Simulation summary

We ran RS-DDH on a nickel substitutional on cobalt in AuCoO2 in P6_3/mmc (1 in 8) (remark: doubtful) and found that its calculated widest band gap in the vicinity of the Fermi level is 0.305 eV. When a nickel substitutional on zinc in hexagonal ZnTiO3 (12.5% Ni) is calculated with DFT (LDA), the calculated widest band gap in the vicinity of the Fermi level is 1.053 eV and the calculated highest occupied to lowest unoccupied eigenvalue gap is 1.053 eV. When undoped ZnTiO3 (R-3) is measured, the band gap is 3.1 eV.